At the r²SCAN level, ordered Cs0.5K0.5NaSe [P-4m2, no. 115] (remark: doubtful: the cell and its end members may not have kept one structure) shows an energy of mixing from KNaSe and CsNaSe in the F-43m structure of 9.417 meV/atom. At the RPBE level, ordered Cs0.75K0.25NaSe [P-43m, no. 215] (remark: doubtful: it includes the strain energy of another functional's geometry) shows an energy of mixing from KNaSe and CsNaSe in the F-43m structure of 5.987 meV/atom.